DFT results

gaseous AsHBr2, name: dibromoarsine by PBE0-D3(BJ)//ωB97X-D3(BJ) -> vertical ionization energy 9.75 eV
gaseous WF3Cl2, name: dichlorotrifluorotungsten by PBE0-D3(BJ)//ωB97X-D3(BJ) (remark: not checked against measurements) -> vertical ionization energy 9.18 eV, adiabatic ionization energy 8.71 eV, vertical electron affinity 2.21 eV, adiabatic electron affinity 2.87 eV, anion vertical detachment energy 3.38 eV
gaseous WF6(NMe3), name: hexafluoro(trimethylamine)tungsten by B2GP-PLYP-D3(BJ)//ωB97X-D3(BJ) (remark: not checked against measurements) -> vertical ionization energy 11.27 eV, adiabatic ionization energy (the cation is in loosely held pieces) 7.97 eV, vertical electron affinity 1.54 eV, adiabatic electron affinity (the anion is in loosely held pieces) 2.68 eV, anion vertical detachment energy (the anion is in loosely held pieces) 3.60 eV
gaseous In(acac)3, name: tris(acetylacetonato)indium by ωB97M-V//ωB97X-D3(BJ) (remark: not checked against measurements) -> vertical ionization energy 8.23 eV, adiabatic ionization energy 7.55 eV, adiabatic electron affinity 0.16 eV, anion vertical detachment energy 0.64 eV
gaseous SnH2Me2, name: dihydridodimethyltin by B2GP-PLYP-D3(BJ)//ωB97X-D3(BJ) (remark: not checked against measurements) -> vertical ionization energy 10.08 eV, adiabatic ionization energy 9.10 eV
gaseous Ir(PF3)2, name: bis(trifluorophosphine)iridium by PBE0-D3(BJ)//ωB97X-D3(BJ) (remark: not checked against measurements) -> vertical ionization energy 8.23 eV, adiabatic ionization energy 7.55 eV, vertical electron affinity 1.88 eV, adiabatic electron affinity 2.70 eV, anion vertical detachment energy 3.28 eV
gaseous TiMe2, name: dimethyltitanium by CCSD(T)//ωB97X-D3(BJ) (remark: not checked against measurements) -> vertical ionization energy 6.88 eV, adiabatic ionization energy 6.72 eV, vertical electron affinity 0.58 eV, adiabatic electron affinity 0.64 eV, anion vertical detachment energy 0.63 eV
gaseous Ni(CO)3(NMe3), name: tricarbonyl(trimethylamine)nickel by ωB97M-V//ωB97X-D3(BJ) (remark: not checked against measurements; the double hybrid and the other functionals disagree) -> vertical ionization energy 7.19 eV, adiabatic ionization energy 6.55 eV